BaSrHf2O6 [P4/mmm], -1.6% biaxial strain in the (110) plane; PET-OMAD-S (machine-learned potential); strain energy per atom: 7.566 meV atom⁻¹; mean in-plane stress σ_∥ (positive = tensile): -5.539 GPa
Cs2LiLuCl6 [R-3m]; SevenNet-l3i5 (machine-learned potential); bulk elastic modulus: 17 GPa
InGaPSb [P3m1], +1% biaxial strain in the (0001) plane; DFT-PBEsol; theoretical E_gap: 0.00 eV
CuAlTe2 [P3m1], -1% biaxial strain in the (0001) plane; DFT-PBEsol; ε_⊥ (normal to the (0001) plane): 0.599 %
Ca8ZnSnO10 [R-3m, no. 166]; MACE-MPA-0 (machine-learned potential); bulk elastic modulus: 109 GPa
Cu7Zn [P2/m, no. 10]; DFT-PBE; electronic DOS in a window of about ±0.2 eV centered on the Fermi energy: 0.316 states/eV per atom
NiPt [Pm-3m]; DFT-r2SCAN; electronic DOS in a window of about ±0.2 eV centered on the Fermi energy: 1.421 states/eV per atom
FeCo2Ni [P4/mmm], -1% biaxial strain in the (100) plane; DFT-PBE; net spin moment: 1.58 μB per atom
HfZrNbS6 [P3m1, no. 156], under biaxial strain of +1.2% in the (0001) plane; DFT (LDA); electronic DOS in a window of about ±0.2 eV centered on the Fermi energy: 0.310 states/eV per atom
SnGe [P63/mmc]; DFT-PBE; V/N: 25.0 A^3/atom
InAl4P5 [R3m], -3% uniaxial strain along [0001]; GFN1-xTB (tight binding); V/N: 22.1 A^3/atom
Nb3VC2N2 [R3m, no. 160]; DFT-PBEsol; V/N: 10.2 A^3/atom
LaNi5 [P6/mmm, no. 191], at the lattice parameters of LaZn5; DFT-PBE; net spin moment: 0.29 μB per atom
Li2TaNbO6 [R-3]; HSE06@PBE; theoretical E_gap: 4.82 eV
CdMgSTe [R3m, no. 160]; DFT-PBE; hole eff. mass (directional harmonic avg.): 0.268 mₑ
BaSrZn2Ge2 [P-6m2]; LAK (remark: doubtful: it includes the strain energy of another functional's geometry); E_form: -0.51 eV/atom
corundum-type In2O3 [R-3c, no. 167]; DFT (LDA) (remark: doubtful: it includes the strain energy of another functional's geometry); ΔE relative to Ia-3: 25.92 meV atom⁻¹
TiMoTe4 [P-6m2, no. 187]; DFT (LDA); V/N: 24.4 A^3/atom
Nb6Zn7 [R-3m], -3% biaxial strain in the (0001) plane; DFT (LDA); V/N: 14.2 A^3/atom
Al2Ga6Te3Se3S2 [Pm, no. 6], P = 3 GPa; PBE+D3; theoretical lowest direct bandgap: 0.768 eV
alpha-Si3N4 [P31c], -0.5% biaxial strain in the (11-20) plane; DFT-r2SCAN; electron effective mass m*: 0.67 mₑ; vs expt.: Si3N4 (amorphous): electron mass 0.5 m_e (film, approximate value)
Zn2SnBr6, nanosheet; PBE+D3(BJ); E_vac − E_VBM: 6.53 eV
Sr4CuCoN4 [C2/m, no. 12], under biaxial strain of +0.5% in the (001) plane; DFT-r2SCAN; theoretical lowest direct bandgap: 0.216 eV
1T-NiTe2; rev-vdW-DF2; crystallographic density D_x: 7.685 g/cc; nearest-neighbor distance averaged over all atoms: 2.592 Å; a-axis length: 3.864 Å; unit-cell edge length c: 5.245 Å; average of the 6 shortest interatomic distances from the Ni site: 2.592 Å; vs expt.: density 7.74 g/cm³ (CdI2 type, powder, X-ray density), a = 3.869, c = 5.308 Å (melonite, cadmium iodide type)